Within r2SCAN, CaMg₅Sn₆(010) surface [C2/m] (21.5 Å film) is found to have a mean distance to the nearest neighbour of 3.108 Å, a distance between the film's outermost nuclei of 19.35 Å and a shortest distance between two atoms of 3.055 Å.
Within HSE06, hafnium(IV) nitride(101̄1) surface [R3̄m] (14.6 Å film) is found to have a mean distance to the nearest neighbour of 2.059 Å, a distance between the film's outermost nuclei of 14.08 Å and a shortest distance between two atoms of 1.990 Å.
β-MoNi₄(101) surface (11.9 Å film) was studied in r2SCAN, where its mean distance to the nearest neighbour equals 2.444 Å, its distance between the film's outermost nuclei equals 11.11 Å and its shortest distance between two atoms equals 2.396 Å.
Within r2SCAN, Sc₄ZrNi₅(110) surface [P4/mmm] (4.4 Å film) is found to have a mean distance to the nearest neighbour of 2.478 Å, a distance between the film's outermost nuclei of 2.404 Å and a shortest distance between two atoms of 2.475 Å.
CdSnS₂(101̄0) surface [P6₃mc] (14.1 Å film) was studied in HSE06, where its mean distance to the nearest neighbour equals 2.572 Å, its distance between the film's outermost nuclei equals 14.97 Å and its shortest distance between two atoms equals 2.429 Å.
TiNbPdZn(110) surface [P4mm] (7.9 Å film) was studied in r2SCAN, where its mean distance to the nearest neighbour equals 2.660 Å, its distance between the film's outermost nuclei equals 6.004 Å and its shortest distance between two atoms equals 2.621 Å.
NbFeNi₂(100) surface [I4/mmm] (3.6 Å film) was studied in PBEsol, where its mean distance to the nearest neighbour equals 2.373 Å, its distance between the film's outermost nuclei equals 1.988 Å and its shortest distance between two atoms equals 2.366 Å.
The (010) surface of PuCoC2 [Amm2] (6.7 Å film) was studied in PBEsol (remark: doubtful), where its mean distance to the nearest neighbour equals 1.795 Å, its distance between the film's outermost nuclei equals 5.711 Å and its shortest distance between two atoms equals 1.354 Å.
IrCo₄Ni₃(112̄0) surface [P3m1] (6.3 Å film) was studied in PBEsol, where its mean distance to the nearest neighbour equals 2.372 Å, its distance between the film's outermost nuclei equals 5.119 Å and its shortest distance between two atoms equals 2.302 Å.
Within PBEsol, the (101) surface of Zr4Ag [I4/mmm] (9.4 Å film) is found to have a mean distance to the nearest neighbour of 2.983 Å, a distance between the film's outermost nuclei of 8.409 Å and a shortest distance between two atoms of 2.945 Å.
Within PBEsol, Au₅Zn₄Ge(101) surface [P4/mmm] (12.5 Å film) is found to have a mean distance to the nearest neighbour of 2.634 Å, a distance between the film's outermost nuclei of 11.56 Å and a shortest distance between two atoms of 2.542 Å.
Ba₃In₂Ge₂(100) surface [Immm] (6.7 Å film) was studied in r2SCAN, where its mean distance to the nearest neighbour equals 3.023 Å, its distance between the film's outermost nuclei equals 4.744 Å and its shortest distance between two atoms equals 2.601 Å.
The (110) surface of ZrAu2 [I4/mmm] (5.0 Å film) was studied in r2SCAN, where its mean distance to the nearest neighbour equals 2.856 Å, its distance between the film's outermost nuclei equals 2.611 Å and its shortest distance between two atoms equals 2.856 Å.
Within r2SCAN, Pt₅Al(110) surface [C2/m] (10.9 Å film) is found to have a mean distance to the nearest neighbour of 2.615 Å, a distance between the film's outermost nuclei of 9.720 Å and a shortest distance between two atoms of 2.511 Å.
Within r2SCAN, the (110) surface of Sr4ZnIn3 [P4/mmm] (13.9 Å film) is found to have a mean distance to the nearest neighbour of 3.391 Å, a distance between the film's outermost nuclei of 11.67 Å and a shortest distance between two atoms of 3.202 Å.
ordered In₀.₅Ga₀.₅As₀.₂₅Sb₀.₇₅(112̄0) surface [P3m1] (6.6 Å film) was studied in r2SCAN, where its mean distance to the nearest neighbour equals 2.643 Å, its distance between the film's outermost nuclei equals 5.217 Å and its shortest distance between two atoms equals 2.449 Å.
Na₂Li₂SrP₂(112̄0) surface [R3̄m] (4.4 Å film) was studied in HSE06, where its mean distance to the nearest neighbour equals 2.586 Å, its distance between the film's outermost nuclei equals 2.537 Å and its shortest distance between two atoms equals 2.346 Å.
The (110) surface of Fe5Pt2Pd2Ni [P4mm] (5.6 Å film) was studied in PBEsol, where its mean distance to the nearest neighbour equals 2.533 Å, its distance between the film's outermost nuclei equals 3.813 Å and its shortest distance between two atoms equals 2.365 Å.
ZrPo(101̄0) surface [P6₃/mmc] (13.0 Å film) was studied in r2SCAN, where its mean distance to the nearest neighbour equals 3.023 Å, its distance between the film's outermost nuclei equals 13.29 Å and its shortest distance between two atoms equals 3.001 Å.
TaNbNi(010) surface [Fddd] (6.3 Å film) was studied in r2SCAN, where its mean distance to the nearest neighbour equals 2.543 Å, its distance between the film's outermost nuclei equals 4.940 Å and its shortest distance between two atoms equals 2.481 Å.
ordered Ge₀.₅Si₀.₅O₂(001) surface [P4̄2₁m] (11.2 Å film) was studied in r2SCAN, where its mean distance to the nearest neighbour equals 1.791 Å, its distance between the film's outermost nuclei equals 9.899 Å and its shortest distance between two atoms equals 1.740 Å.
A thin (001)-oriented layer of protactinium tetrachloride (about 8 Å thick, with I for the outermost Cl) was studied in PBEsol, where its mean distance to the nearest neighbour equals 2.666 Å, its height between the outermost atoms equals 7.502 Å and its distance from a replaced site to the nearest atom of the rest of the film equals 2.945 Å.
ordered Cd₀.₂Zn₀.₈Te(100) surface [I4̄] (9.7 Å film) was studied in HSE06, where its mean distance to the nearest neighbour equals 2.566 Å, its distance between the film's outermost nuclei equals 9.681 Å and its shortest distance between two atoms equals 2.459 Å.
Mg₂InN(112̄0) surface [R3̄m] (8.0 Å film) was studied in r2SCAN, where its mean distance to the nearest neighbour equals 2.305 Å, its distance between the film's outermost nuclei equals 6.257 Å and its shortest distance between two atoms equals 1.983 Å.
The (11-20) surface of Co2PdNi5 [R3m] (3.8 Å film) was studied in PBEsol, where its mean distance to the nearest neighbour equals 2.330 Å, its distance between the film's outermost nuclei equals 2.825 Å and its shortest distance between two atoms equals 2.218 Å.
Within r2SCAN, Ti₃VC₂Sb₂(112̄0) surface [P3m1] (8.0 Å film) is found to have a mean distance to the nearest neighbour of 2.214 Å, a distance between the film's outermost nuclei of 7.487 Å and a shortest distance between two atoms of 1.947 Å.
Hf₆C₅O(010) surface [C2/m] (14.6 Å film) was studied in r2SCAN, where its mean distance to the nearest neighbour equals 2.224 Å, its distance between the film's outermost nuclei equals 12.95 Å and its shortest distance between two atoms equals 2.162 Å.
Within r2SCAN, Y₄AsTe₃(100) surface [I4/mmm] (12.0 Å film) is found to have a mean distance to the nearest neighbour of 2.942 Å, a distance between the film's outermost nuclei of 9.983 Å and a shortest distance between two atoms of 2.792 Å.
Within PBEsol, a thin (100)-oriented layer of Pt₂Al (about 11 Å thick, with Pd for the outermost Pt) is found to have a mean distance to the nearest neighbour of 2.558 Å, a height between the outermost atoms of 10.03 Å and a distance from a replaced site to the nearest atom of the rest of the film of 2.642 Å.
Within r2SCAN, the (010) surface of TiIrGe [Pnma] (7.9 Å film) is found to have a mean distance to the nearest neighbour of 2.463 Å, a distance between the film's outermost nuclei of 7.013 Å and a shortest distance between two atoms of 2.409 Å.
Within PBEsol, TlNbOF₄(100) surface [C2] (13.9 Å film) is found to have a mean distance to the nearest neighbour of 1.991 Å, a distance between the film's outermost nuclei of 12.86 Å and a shortest distance between two atoms of 1.778 Å.
ordered CdSn₀.₅Ge₀.₅P₂(100) surface [I4̄] (14.5 Å film) was studied in r2SCAN, where its mean distance to the nearest neighbour equals 2.397 Å, its distance between the film's outermost nuclei equals 14.54 Å and its shortest distance between two atoms equals 2.209 Å.